DFT results

[r2SCAN+rVV10] (2,4-dimethylpentadienyl)(ethylcyclopentadienyl)ruthenium adsorbed on amorphous SiO2 with 4.1 Si-CH3 per nm², coverage 0.69 per nm², intact (remark: one small patch, and a learned potential made the glass): shortest nonbonded Ru···H distance between adsorbate Ru and surface H = 3.12 Å, largest change in ruthenium-carbon bond length on adsorption = 0.022 Å